When Cr2Y2O7 (I41/a) is calculated with r2SCAN + SOC, the orbital magnetic moment of chromium with spins along [0.54 1 0] is -0.029 Bohr magnetons.

When a-AsTeS (atomic ratio As:Te:S = 7:20:73) is calculated with r2SCAN with HSE06's shift, the calculated optical band gap Eg from the Tauc plot is 1.708 eV and the refractive index at 1550 nm is 2.430.

When Ru3MnTi4 (P4/mmm) is calculated with r2SCAN + SOC, the magnetic anisotropy constant K is -0.20 MJ/m³ and the magneto-crystalline anisotropy energy E_MCA is -0.15 meV per magnetic atom.

When Rb6I5 (C2/m) is calculated with r2SCAN+rVV10, the volume per atom is 52.8 Å3/atom.

We ran DFT-r2SCAN on iridium-193 Mössbauer spectra of Zn9Ir2Ca (I41/amd) and found that its quadrupolar splitting for Ir is 2.34 mm/s, its Vzz at the Ir nucleus is 13.8 ×10²¹ V/m² and its Ir-site field-gradient asymmetry parameter is 0.79.

We ran DFT-r2SCAN on VHgS2 (Pmc21) (remark: With all its spins parallel, the crystal lies 22 meV per spin above this order in r2SCAN, which is far more than in the model. So its spins don't follow the model, and none of these values can be relied on) and found that its Weiss constant θ is 196 K.

We ran r2SCAN+rVV10 on a film of trigonal GeO2(10-10) on GaP(110) and found that its shortest nearest-neighbor distance across the interface is 1.83 Å.

We ran DFT-r2SCAN on the 193Ir Mössbauer spectrum of Ca2IrPt3Sn4 (P-4m2) and found that its quadrupolar splitting for Ir is -0.67 mm/s, its Vzz at the Ir nucleus is -4.38 ×10²¹ V/m² and its Ir-site field-gradient asymmetry parameter is 0.00.

We ran DFT-r2SCAN on iridium-193 Mössbauer spectra of IrLi2NaCl6 (R3) and found that its quadrupolar splitting for Ir is 0.05 mm/s, its Vzz at the Ir nucleus is 0.35 ×10²¹ V/m² and its Ir-site field-gradient asymmetry parameter is 0.00.

We ran DFT-r2SCAN on AuPd2Mn3 (P4/mmm) and found that its Vzz at the Au nucleus is -0.95 ×10²¹ V/m² and its Au-site field-gradient asymmetry parameter is 0.00.

We ran DFT-r2SCAN on the 193Ir Mössbauer spectrum of La4RuIr2 (C2/m) and found that its quadrupolar splitting for Ir is -5.32 mm/s, its Vzz at the Ir nucleus is -32.4 ×10²¹ V/m² and its Ir-site field-gradient asymmetry parameter is 0.64.

When a S-site vacancy (V(S)) in SnCdAg2Se3S (Cm) is calculated with DD-RSH-CAM (remark: further charges may be stable), the (2+/0) level relative to the valence band maximum is 0.33 eV and the (2+/0) level's depth below the conduction band minimum is 0.78 eV.

We ran DFT-r2SCAN on BeMgSe2 (Cm) and found that its u_rms(Mg) along a at 298 K is 0.113 Å, its r.m.s. amplitude of vibration of magnesium parallel to the b axis at 298 K is 0.112 Å, its r.m.s. amplitude of thermal vibration of Mg along the c-axis at T = 298 K is 0.105 Å, its u_rms(Be) along a at 298 K is 0.102 Å, its r.m.s. amplitude of vibration of beryllium parallel to the b axis at 298 K is 0.109 Å and its r.m.s. amplitude of thermal vibration of Be along the c-axis at T = 298 K is 0.105 Å.

We ran r2SCAN0 on FeV2O4 (Fd-3m) and found that its calculated bandgap is 3.25 eV.

We ran PBE0 on a vacancy–vacancy defect pair (V(O)–V(O)) in theta-aluminium oxide and found that its metastable (2+/1+) level relative to the valence band maximum is 3.81 eV and its metastable (1+/0) level relative to the valence band maximum is 3.81 eV.

When amorphous In13Te87 is calculated with r2SCAN+rVV10, the per-atom formation energy is -0.031 eV per atom.

When AuSCl3 (C2/c) is calculated with r2SCAN+rVV10, the Vzz at the S nucleus is -28.7 ×10²¹ V/m², the S-site field-gradient asymmetry parameter is 0.74, the magnitude of the S quadrupole coupling constant is 48.2 MHz and the highest ν_NQR(S) is 26.2 MHz.

When an Al self-interstitial (Al(i)) in chalcopyrite silver aluminum disulfide (in the growth environment that most promotes this defect) is calculated with r2SCAN with HSE06 band edges, the formation energy E_f of the defect with charge +3 for a Fermi level at the top of the valence band is -1.05 eV.

We ran DFT-r2SCAN on Pt2Mg4Y (P42/mnm) and found that its Vzz at the Pt nucleus is 13.0 ×10²¹ V/m² and its Pt-site field-gradient asymmetry parameter is 0.58.

We ran r2SCAN+rVV10 with HSE06 band edges on Gd on Ca's site in Ca3In2As4 (Pnnm) (site 2a at 0 0 0) (remark: 4f levels left out) and found that its (1+/0) level relative to the valence band maximum is 0.87 eV and its (1+/0) level's depth below the conduction band minimum is 0.01 eV.

We ran DFT-r2SCAN on TiNiRuIr (Pmmm) and found that its Ru-site field-gradient asymmetry parameter is 0.70.

When La2Pt4AuSn3 (P-4m2) is calculated with DFT-r2SCAN, the Vzz at the Au nucleus is 12.0 ×10²¹ V/m² and the Au-site field-gradient asymmetry parameter is 0.00.

We ran r2SCAN with HSE06 band edges on H at an interstitial site (H(i)) in PdAg2BaF6 (C2/m) (in the growth environment that most promotes this defect) and found that its formation energy E_f of the defect with charge +1 for a Fermi level at the top of the valence band is -0.68 eV.

We ran DFT-r2SCAN on MoNbTi2 (F-43m) and found that its Pugh ratio (K/G) is 6.03.